Computed values

Crystal; Case; Theory; Remark; Quadrupole coupling C_Q of ¹⁷O [MHz]; Field-gradient asymmetry η
amorphous InGaZnO4 (cooled at 270 K/ps); "O atom (bonded to 2 In and 2 Zn; 3.84 Å from the defect) at interstitial H (charge -1; as a hydroxyl; nearest metals Zn at 2.4 Å, Zn at 2.5 Å, Ga at 2.5 Å, Zn at 2.9 Å and Zn at 3.1 Å)"; r²SCAN; "such values missed their lab check; a learned potential made the glass; metals trap two of the electrons, and in HSE06 such forms are almost never as stable as charge +1"; -3.50; 0.82